{"compound": "Al2GaCuIr2Ti3", "space_group": "Amm2", "method": "PET-MAD-S 1.6 (machine-learned potential)", "cell volume per atom [A^3/atom]": 15}
{"compound": "Mg-Rh-Cu compound Mg4RhCu", "space_group": "I422", "method": "PET-MAD-S 1.6 (machine-learned potential)", "cell volume per atom [A^3/atom]": 18}
{"compound": "Sr-Zn-In-Ga compound Sr2Zn2InGa5", "space_group": "C2", "method": "PET-OMat-S (machine-learned potential)", "cell volume per atom [A^3/atom]": 22}
{"compound": "Ag2SnTiTe4", "space_group": "Fmm2", "method": "r2SCAN", "cell volume per atom [A^3/atom]": 34}
{"compound": "Cs4BaSrCd2As4", "space_group": "I-42m", "method": "PBEsol+D3", "cell volume per atom [A^3/atom]": 35}
{"compound": "LiCu3ZrSe4 (lithium copper zirconium selenide)", "space_group": "P-43m", "method": "PBEsol", "cell volume per atom [A^3/atom]": 21}
{"compound": "Al6CuLi3Ni2Y6", "space_group": "P-6", "method": "PBEsol", "cell volume per atom [A^3/atom]": 19}
{"compound": "CaMnF6 (calcium manganese fluoride)", "space_group": "Fm-3m", "method": "r2SCAN", "cell volume per atom [A^3/atom]": 17}
{"compound": "Pb7SnS2Se2Te4", "space_group": "I4mm", "method": "PET-OMat-S (machine-learned potential)", "cell volume per atom [A^3/atom]": 32}
{"compound": "Co-Ni-Cu-Ag compound Co5Ni4Cu2Ag", "space_group": "Cm", "method": "MACE-MPA-0 (machine-learned potential)", "cell volume per atom [A^3/atom]": 12}
{"compound": "KNaTl2Cl8", "space_group": "I-4", "method": "PBEsol", "cell volume per atom [A^3/atom]": 28}
{"compound": "lithium aluminum diselenide", "space_group": "Pna2_1", "method": "r2SCAN", "cell volume per atom [A^3/atom]": 23}